DFT results

vdW-DF run on Be6ZnCdO8 in Imm2 finished: electron effective mass m* = 0.44 m0
PBE+D3(BJ) run on MoSSe in C2/m (remark: doubtful) finished: electron effective mass m* = 0.56 m0
PBEsol+U run on MgVPO6 in Cm (remark: doubtful) finished: electron effective mass m* = 2.59 m0
optB88-vdW run on GeLu2TiO6 in R3 finished: electron effective mass m* = 1.87 m0
PBE+D3(BJ) run on WSSe in Cm, sheet, 2 layers (remark: doubtful) finished: electron effective mass m* = 0.72 m0
DFT (PBE) run on Cs2PbCdBr5Cl in P4/mmm finished: electron effective mass m* = 0.32 m0
DFT (PBEsol) run on α-PtO2 in P-3m1 finished: electron effective mass m* = 0.87 m0
DFT (PBE) run on SnGeS3Se in C2/m (remark: doubtful: the gap is so narrow that the bands may be inverted) finished: electron effective mass m* = 0.57 m0
DFT (PBEsol) run on Cs2PtCl3F3 in Fmm2 (remark: doubtful) finished: electron effective mass m* = 1.13 m0
DFT (PBE) run on HfSnS3O in Cm finished: electron effective mass m* = 0.40 m0
DFT (LDA) run on Au2WS4 in P-42m finished: electron effective mass m* = 0.51 m0
DFT (r2SCAN) run on Ga2AlAs3 in Cmc21 finished: electron effective mass m* = 0.18 m0
PBE+D3(BJ) run on CsKPb2Br6 in Amm2 finished: electron effective mass m* = 0.27 m0
DFT (LDA) run on Sb2Se3 in Pnma, 2D sheet, 1L finished: electron effective mass m* = 0.14 m0
PBE+D3(BJ) run on In2GaAl2P5 in Cm finished: electron effective mass m* = 0.15 m0
mBJ run on Sc3AlIn2N6 in C2/m (remark: doubtful) finished: electron effective mass m* = 0.69 m0